compound	symmetry	case	functional	remark	magnetic moment per atom [μ_B/atom]	measured
Ni6PtFe	No. 25	under biaxial strain of -1% in the (001) plane	TPSS	-	0.9	-
CrAgP2Se6	No. 5	-	DFT-LDA	-	0.3	-
Ni2B2O5	P-1	-	r2SCAN meta-GGA	-	0.2	-
rutile FeF2	-	under biaxial strain of +2% in the (001) plane	rSCAN	-	0.0	FeF2 (amorphous): saturation moment per atom = 1.3 μB (film, approximate; saturated at high field, below 21 K, magnetization)
ordered ReSe0.25Te1.75	No. 156	-	DFT (PBEsol)	-	0.0	-
ReTe2	No. 164	-	rev-vdW-DF2	-	0.3	-
L21 SnFeRu2	-	under biaxial strain of +1.2% in the (001) plane	DFT (PBEsol)	-	1.0	unstrained SnFeRu2 (Heusler, Fm-3m): saturation moment per atom = 0.825 μB (77 K, in a field of 7 kOe)
CrAlHfN3	I4mm	-	SCAN	doubtful: the cell isn't fully relaxed	0.1	-
Co7Nb4Ge6	No. 229	-	LAK	-	0.6	-
TiAs	No. 194	-	DFT (PBEsol)	-	0.1	-
MnFeC2O6	R-3	+3% biaxial strain in the (0001) plane	LDA+U	-	0.1	-
Ga3Ti2Hf3	No. 193	-	DFT (PBE)	-	0.1	-
CuF	No. 139	-	WC	-	0.0	-
Bi2RuAlO6	Fm-3m	at 8 GPa	DFT (PBEsol)	doubtful	0.1	-
NiPtFeMn	No. 47	under biaxial strain of +1.2% in the (001) plane	DFT-LDA	-	0.0	-
Eu2GeSe4	No. 4	-	PBE+U	-	2.0	-
NiPtRbF5	No. 74	-	r2SCAN meta-GGA	-	0.0	-
MnRuCl6	-	atomically thin sheet	AM05	doubtful	0.4	-
Ti2MnOs	Fm-3m	at 3 GPa	SCAN	-	0.1	-
PtFe3	P4/mmm	-	revPBE	-	2.2	PtFe3 (Cu3Au type, Pm-3m): saturation moment per atom = 2.24 μB (0 K, ordered state)
V2NbHfO8	No. 3	spin-polarized, FM	r2SCAN meta-GGA	-	0.2	-
Mn2Na2AsSb	No. 99	+2.4% [110] uniaxial strain, lateral dimensions fixed	DFT (PBE)	-	0.0	-
K3MnSn2O7	C2/c	-	PBE+U	-	0.0	-
MnPd	R-3m	-	RPBE	not the ground state	2.2	-
NiLiSi4	No. 140	-	DFT (PBE)	-	0.0	-
NiFeB	No. 69	under biaxial strain of -1.5% in the (100) plane	RPBE	-	0.6	-
InNiRbF6	No. 74	-	PBE+U	-	0.0	-
AlCo	No. 74	-	optB88-vdW	-	0.0	-
Cu3Mn	No. 65	-	DFT (PBEsol)	not the ground state	0.9	-
grattarolaite (Fe3PO7)	-	under biaxial strain of +2.4% in the (0001) plane	mBJ	not the ground state	1.4	-
MnSe2	No. 205	-	r2SCAN+rVV10	not the ground state	1.0	MnSe2 (P-3m1): saturation moment per atom = 1.3 μB (monolayer, film, approximate, MBE-grown on GaSe-seeded GaAs)
Ag3V	No. 221	+1% strain applied along the [111] axis	LAK	-	1.0	-